Simulation summary

the gas-phase dissociative ionization e⁻ + MoMe(CO) → Mo(CO) + CH3⁺ + 2 e⁻; r2SCAN-D4//ωB97X-D3(BJ) (remark: not checked against measurements); minimum energy thermochemically required for the reaction at 0 K 12.56 eV
electron-attachment-induced cleavage of vapor-phase CoH(CO)₂ into neutral Co(CO)₂ and the atomic hydrogen anion; ωB97M-V//ωB97X-D3(BJ) (remark: not checked against measurements; the double hybrid and the other functionals disagree); minimum energy thermochemically required for the reaction at 0 K 1.48 eV
the gas-phase dissociative ionization e⁻ + ZnH(vinyl) → ZnH + C2H3⁺ + 2 e⁻; B2GP-PLYP-D3(BJ)//ωB97X-D3(BJ) (remark: not checked against measurements); minimum energy thermochemically required for the reaction at 0 K 12.02 eV
gas-phase ion-pair formation e⁻ + 1,3-C4F6 → C2F3⁺ + C2F3⁻ + e⁻, parent molecule: hexafluoro-1,3-butadiene; CCSD(T)//ωB97X-D3(BJ) (remark: not checked against measurements; a ground state's spin is unsure); minimum energy thermochemically required for the reaction at 0 K 13.16 eV
gas-phase dissociative ionization e⁻ + GeH3Me → GeH2Me⁺ + H + 2 e⁻; B2GP-PLYP-D3(BJ)//ωB97X-D3(BJ) (remark: not checked against measurements); minimum energy thermochemically required for the reaction at 0 K 10.78 eV
electron-attachment-induced fragmentation of vapor-phase CS₂ into CS⁻ and neutral S; r2SCAN-D4//ωB97X-D3(BJ) (remark: not checked against measurements); minimum energy thermochemically required for the reaction at 0 K 4.76 eV
electron-attachment-induced cleavage of vapor-phase NiFCl into neutral NiF and the atomic chlorine anion; CCSD(T)//ωB97X-D3(BJ) (remark: not checked against measurements); minimum energy thermochemically required for the reaction at 0 K 0.67 eV
gas-phase ion-pair formation e⁻ + Ir(Me-amd)(CO) → Ir(Me-amd)⁻ (rearranged) + CO⁺ + e⁻, Me-amd: N,N'-dimethylacetamidinato; PBE0-D3(BJ)//ωB97X-D3(BJ) (remark: not checked against measurements; includes a large, rough spin-orbit shift); minimum energy thermochemically required for the reaction at 0 K 16.60 eV
gas-phase DI process e⁻ + GaH(OH₂) → 2e⁻ + GaH⁺ + H₂O; B2GP-PLYP-D3(BJ)//ωB97X-D3(BJ) (remark: not checked against measurements); minimum energy thermochemically required for the reaction at 0 K 8.61 eV
the gas-phase dissociative ionization e⁻ + tBu → Me2C=CH2 + H⁺ + 2 e⁻, parent molecule: tert-butyl radical; r2SCAN-D4//ωB97X-D3(BJ) (remark: not checked against measurements); minimum energy thermochemically required for the reaction at 0 K 15.35 eV
the gas-phase dissociative ionization e⁻ + NbBr → Nb⁺ + Br + 2 e⁻; ωB97M-V//ωB97X-D3(BJ) (remark: not checked against measurements; includes a large, rough spin-orbit shift; an atom's spin-orbit lowering may be too small); minimum energy thermochemically required for the reaction at 0 K 10.42 eV
the gas-phase dissociative electron attachment e⁻ + BCl2(PH3) → BCl2⁻ + PH3; ωB97M-V//ωB97X-D3(BJ) (remark: not checked against measurements); minimum energy thermochemically required for the reaction at 0 K -0.59 eV